DFT results

[r²SCAN] a-InZnO (In:Zn = 1:5), In atom (bonded to 6 O at 2.09 to 2.44 Å), quenched structure 6, no defects (remark: such values missed their lab check, which had only other elements; a learned potential made the glass): quadrupole coupling C_Q of ¹¹⁵In = 156 MHz, field-gradient asymmetry η = 0.84
[HSE06 on r²SCAN geometries] amorphous In-Ga-Zn oxide (In:Ga:Zn = 4:1:1), In atom (bonded to 5 O at 2.00 to 2.29 Å), defect-free, quenched sample 6 (remark: such values missed their lab check, which had only other elements; a learned potential made the glass): quadrupole coupling C_Q of ¹¹⁵In = -379 MHz